PBEsol+SOC gives a (110)-oriented surface of ULi4O5 [I4/m] (9.5 Å thick film) an E_vac − E_VBM of 5.18 eV.

HSE predicts that Pt_Pd in AgPdMgSr [R3m] (sublattice concentration 1/8) has an average DOS within approximately ±0.4 eV of the Fermi level of 0.330 states/eV per atom.

r²SCAN predicts that a (100)-oriented surface of Mn3Si [Pmmn] (10.2 Å thick film) (remark: doubtful: it includes the strain energy of another functional's geometry) has a specific surface energy of 2.22 J/m².

DFT-LDA predicts that the (11-20) surface of PdAuSnSb [P3m1] (4.2 Å film) (remark: doubtful: it includes the strain energy of another functional's geometry) has a specific surface energy of 0.80 J/m².

HISS predicts that P_i^{×} in Al2GaN2P [P3m1] (24-atom simulation cell) has an average DOS within approximately ±0.4 eV of the Fermi level of 0.052 states/eV per atom.

GGA-PBEsol predicts that a neutral Hf vacancy in Hf2Cr3Ir [P63/mmc] (36-atom cell, from the pure elements) has an E_f of 4.39 eV.

TM predicts that a (010)-oriented surface of Al4GaP4As [Cm] (5.8 Å thick film) has a CBM depth below vacuum of 5.08 eV.

optB88-vdW gives Ir6NiRu [Cmmm] (remark: doubtful: it includes the strain energy of another functional's geometry) a mixing enthalpy with respect to I4/mmm Ir3Ni and I4/mmm Ir3Ru of 10.74 meV atom⁻¹.

r2SCAN+rVV10 gives Ga3Ni9BC2 [P-3m1] (remark: doubtful: it includes the strain energy of another functional's geometry) a mixing enthalpy with respect to Pm-3m Ni3GaC and Pm-3m Ni3GaB of 0.161 meV atom⁻¹.

GGA-PBEsol gives V_Ir^{×} in Ir2BaO6 [P-31m] (27 atoms per supercell, pure elements as reference) an E_f of 3.69 eV.

HSE predicts that a (11-20)-oriented surface of Nb2CSi [P6_3/mmc] (6.4 Å thick film) has a theoretical Eg of 0.00 eV.

SCAN predicts that InHg2AgSeS3 [Cm] (remark: doubtful: it includes the strain energy of another functional's geometry) has a ΔEf of -0.35 eV/atom.

r²SCAN predicts that a (110)-oriented surface of Mn2CrC [Cmcm] (12.6 Å thick film) (remark: doubtful) has an average DOS within approximately ±0.2 eV of the Fermi level of 0.665 states/eV per atom, a DOS spin polarization near EF of 11.57 % and a largest local spin magnetic moment μ_spin of 3.834 Bohr magnetons.

r²SCAN gives the (010) surface of Ca3YHf2As6 [C2/m] (11.9 Å film) a specific surface energy of 1.15 J/m².

DFT-LDA gives V_P^{×} (site 1 of 4) in Al3NP2 [P3m1] (48 atoms per supercell, pure elements as reference) (remark: doubtful: it includes the strain energy of another functional's geometry) an E_f of 2.73 eV.

GGA-PBEsol gives a neutral O interstitial in In3AlN4 [Amm2] (32-atom cell, from the pure elements) an E_f of -0.39 eV.

optB88-vdW predicts that a (110)-oriented surface of Al5Rh4Ru [P4/mmm] (4.2 Å thick film) has an average DOS within approximately ±0.2 eV of the Fermi level of 0.720 states/eV per atom.

HSE gives CsRb2IrO4 [I-4m2] (remark: doubtful) a theoretical largest eigenvalue gap in the neighborhood of the Fermi level of 1.572 eV.

GGA-PBEsol gives Mg8CuAuO10 [P4/m] (remark: doubtful: the cell and its end members may not have kept one structure) a mixing enthalpy with respect to I4/m Mg4CuO5 and I4/m Mg4AuO5 of 8.775 meV atom⁻¹.

SCAN+rVV10 gives W2Ru5Co [Amm2] an average DOS within approximately ±0.4 eV of the Fermi level of 0.867 states/eV per atom.

HSE gives Zn_Si in Hf3Si2 [P4/mbm] (sublattice concentration 1/12) a substitution energy of 1.90 eV.

MACE-MPA-0 (machine-learned potential) gives a (100)-oriented surface of GaNa3I4 [I4/mmm] (16.0 Å thick film) a specific surface energy of 0.08 J/m².

HSE predicts that a slab model of the (010) surface of Ag3Pt (≈8-Å-thick layer, film plane {110} in the underlying cubic frame, outermost Ag exchanged for Cu) has a theoretical Eg of 0.00 eV.

HSE predicts that a neutral Rh-on-La antisite in MgLaRh4 [F-43m] (24-atom cell) has an average DOS within approximately ±0.4 eV of the Fermi level of 0.571 states/eV per atom.